DFT results

With HSE12s, we obtain for cubic nickel orthogermanate (Ni2GeO4) in Fd-3m (at 4 GPa) a magnetic moment of 0.57 μB/atom. With r2SCAN+D4, we obtain for orthorhombic AgZn2AlS2O2 in Fmm2 (remark: doubtful) a mean electronic relative permittivity of 5.178 and a long-wavelength refractive index (mean over directions) of 2.276. With HSE, we obtain for tetragonal ordered K0.25Rb0.75SrBi in I4mm (+3.6% biaxial strain in the (001) plane) a calculated band gap of 1.01 eV. With r²SCAN, we obtain for monoclinic SrTiF5 in C2/c (remark: without LO-TO splitting) a highest zone-center phonon of 579 cm-1. Calculations on orthorhombic HfZr2NbN4 in Pmmm with HSE yield a density of states within about 0.2 eV of the Fermi level of 0.285 states/eV per atom. Calculations on orthorhombic Ag2CuAl in Imm2 (on the lattice of Ag2CuIn) with HSE12s yield a calculated band gap of 0.00 eV. With GGA-PBEsol, we obtain for tetragonal BeZnS2 in P-4m2 (-3% biaxial strain in the (001) plane) a lowest optical phonon at the zone centre (negative if imaginary) of 140.4 cm⁻¹. Calculations on Al5P2As3 in Cm (at 6 GPa) with HSE yield a calculated smallest direct gap of 2.430 eV. With HISS, we obtain for monoclinic TaNbCS2 in C2/m a density of states within about 0.2 eV of the Fermi level of 0.226 states/eV per atom. Calculations on K2SeI4 in I4/mmm (+3.38% shear strain between [001] and [110]) with r²SCAN yield a mean distance to the nearest neighbour of 3.052 Å, a shortest distance from Se to its first shell of neighbours of 2.823 Å and a longest distance from Se to its first shell of neighbours of 2.823 Å. With WC, we obtain for Cs2La2SSe3 in P3m1 (+0.75% biaxial strain in the (0001) plane) an energy relative to the unstrained cell of 0.810 meV/atom and a mean in-plane stress, positive in tension of 0.509 GPa. Calculations on cubic Zn3SnO in Pm-3m with GGA-PBEsol yield a lowest optical phonon at the zone centre (negative if imaginary) of -133.7 cm⁻¹. With PET-OMat-S+D3(BJ) (machine-learned potential), we obtain for rhombohedral Bi2S2Se in R-3m (-0.8% uniaxial strain along [1-100]) a lowest optical phonon at the zone centre (negative if imaginary) of 41.72 cm⁻¹. With HSE06+D3, we obtain for tetragonal tetrabromogermane (GeBr4) in I-42m a density of 3.341 g/cm³, a mean distance to the nearest neighbour of 2.277 Å, a lattice constant a of 5.987 Å, a lattice constant c of 10.88 Å and a mean distance from the Ge site to its 4 nearest neighbours of 2.277 Å. With vdW-DF, we obtain for trigonal HfRuBr6 in P-31m a bulk modulus of 11 GPa. With SevenNet-0 (machine-learned potential), we obtain for Zr3Ti3CuSe2 in P-62m an elastic constant C44 of 37.89 GPa, a Poisson's ratio (Hill average) of 0.418, a longitudinal speed of sound in a polycrystal of 4.482 km/s, a transverse speed of sound in a polycrystal of 1.684 km/s and an elastic Debye temperature of 217.6 K. With DFT-LDA, we obtain for cubic Sc3MgO in Pm-3m a calculated band gap of 0.00 eV. Calculations on trigonal ordered GeS0.5Se1.5 in P-3m1 with MVS yield a calculated band gap of 0.47 eV. With B1WC, we obtain for Ge2SSeTe2 in C2 (on the lattice of Sn2SSeTe2) a calculated band gap of 1.17 eV. With PET-OMAD-S (machine-learned potential), we obtain for SrSn4SeS4 in Imm2 a volume of 24.9 Å³/atom. Calculations on PbZn2CdSe2Te2 in Cm with DFT-LDA yield a volume of 26.5 Å³/atom. With GGA-PBEsol, we obtain for tetragonal lanthanum orthoniobate (+1.6% biaxial strain in the (001) plane, other dimensions held) a static dielectric constant of 18.3. Experimentally, unstrained LaNbO4 (C2/c) has a static permittivity of 19.3 (ceramic, at microwave frequency). Calculations on C15 YIr2 in Fd-3m with MACE-MPA-0 (machine-learned potential) yield a lowest optical phonon at the zone centre (negative if imaginary) of 76.90 cm⁻¹. Calculations on Co3Ga2Al in P4/mmm with AM05 yield a density of states within about 0.2 eV of the Fermi level of 0.626 states/eV per atom. Calculations on rhombohedral potassium metaniobate in R3m with GGA-PBEsol yield a calculated smallest direct gap of 3.040 eV. Calculations on tetragonal Sc4RuIr3 in I4/mmm with PET-OMat-S (machine-learned potential) yield a volume of 16.7 Å³/atom. With GGA-PBEsol, we obtain for rhombohedral GdScO2 in R-3m a lowest optical phonon at the zone centre (negative if imaginary) of 129.8 cm⁻¹. With HSE, we obtain for InGa2P3 in Pmm2 a calculated smallest direct gap of 2.029 eV. With HSE, we obtain for trigonal ordered CdS0.375Se0.125Te0.5 in P3m1 a calculated smallest direct gap of 0.926 eV. With r²SCAN, we obtain for rhombohedral ordered Mg0.8Zn0.2O in R3m a lowest optical phonon at the zone centre (negative if imaginary) of 74.14 cm⁻¹. With TASK, we obtain for rhombohedral KLi2As in R-3m an electron effective mass of 0.33 m_e. Calculations on NiPt2 in I4/mmm with HSE yield a volume of 14.1 Å³/atom.